{"compound": "cubic CSi", "space_group": "F-43m", "system": "Si interstitial at the C-core Lomer dislocation, Burgers vector 1/2⟨110⟩, line along ⟨110⟩, glide plane (001), core structure: 5/7 ring, one defect per 12.3 Å of line", "method": "r2SCAN", "remark": "this method missed its lab check in Si; may be much too strong, as the cell's other dislocations add to the shear; an electronic state is unsure; the crystal between the cell's cores is strongly sheared", "binding energy to the dislocation (positive = attractive) for a mid-gap Fermi level, charge state 0 at the core and +3 in the bulk [eV]": 4.02, "binding energy to the dislocation in charge state +2 (positive = attractive) [eV]": 3.85, "binding energy to the dislocation in charge state +1 (positive = attractive) [eV]": 4.51, "binding energy to the dislocation in charge state 0 (positive = attractive) [eV]": 5.56}
{"compound": "cubic Si", "space_group": "Fd-3m", "system": "interstitial Ti at the Frank partial of vacancy type, Burgers vector 1/3⟨111⟩, line along ⟨110⟩, fault plane (111), core structure: 5/7 ring, with every atom fourfold, one defect per 15.4 Å of line", "method": "r2SCAN", "remark": "this method missed its lab check; an electronic state is unsure", "dislocation binding energy for a Fermi level 0.15 eV above the valence band maximum, positive if attractive [eV]": 0.65, "dislocation binding energy for a Fermi level 0.54 eV above the valence band maximum, positive if attractive [eV]": 0.92}